First-principles data

Task: estimate the r²SCAN result for Ga hopping between interstitial positions in tetragonal Ti$_{2}$CN (I4$_{1}$/amd) (an ordered alloy) (remark: not checked against measurements).
Answer: migration barrier (along [100]) 1.18 eV, migration barrier (in all three dimensions) 1.99 eV and solution energy at the highest saddle (against bulk Ga) 10.17 eV

Q: What does harmonic transition-state theory on optB88-vdW//rev-vdW-DF2 give for the surface reaction CH$_{2}$C(C)CH* → CH$_{2}$CC* + CH* on θ-phase CuAl$_{2}$(101) (Al/Cu termination) (remark: the same calculation in rev-vdW-DF2 missed its lab check on barriers)?
A: The log10 of the forward rate constant in s⁻¹ (200 °C) is -1.9, the log10 of the forward rate constant in s⁻¹ (300 °C) is 0.8, the log10 of the forward rate constant in s⁻¹ (400 °C) is 2.7 and the log10 of the backward rate constant in s⁻¹ (300 °C, per site at unit coverages) is 5.6.

Q: What does DD-PBE0 on HSE06 geometries give for $\mathrm{Si_{Hf}}$–$\mathrm{F_{O}}$ in monoclinic hafnium(IV) oxide (P2$_{1}$/c) (charge 0, spin 1/2, on the O site with 3 Hf at a mean 2.08 Å, about C1 symmetry, nucleus: O with 1 Si at 1.72 Å and 2 Hf at 2.12 to 2.13 Å, 1.72 Å from the atom with the most spin) (remark: the sign means little, as η is near 1)?
A: The quadrupole coupling eQVzz/h of ¹⁷O is -2.49 MHz.

Task: estimate the ωB97M(2) with measured sublimation enthalpies and rev-vdW-DF2's formation energy of the solid result for the reaction Ti(C6H6)2(g) + 4 SiH3Cl(g) → TiSi2(s) + C6H6(g) + 2 SiCl2(g) + 3 C2H2(g) + 6 H2(g) (remark: the same calculation in ωB97M-V missed its lab check).
Answer: reaction enthalpy at 298 K 7.26 eV